First-principles data

Formula & Space group & Method & States at the Fermi level per eV per atom of its element (Sr 4d) & States at the Fermi level per eV per atom of its element (Cu 3d) & States at the Fermi level per eV per atom of its element (Zn 3d) \\
\hline
Sr$_{2}$Cu$_{5}$Zn$_{5}$ & Pmmm & DFT (r2SCAN) & 0.71 & 0.078 & 0.011 \\